At the optB86b-vdW level, KNaTaNbO$_{6}$ in R3m, No. 160 (remark: doubtful: it includes the strain energy of another functional's geometry) shows a mixing enthalpy with respect to R3m K$_{2}$TaNbO$_{6}$ and R3m Na$_{2}$TaNbO$_{6}$ of 2.983 meV per atom.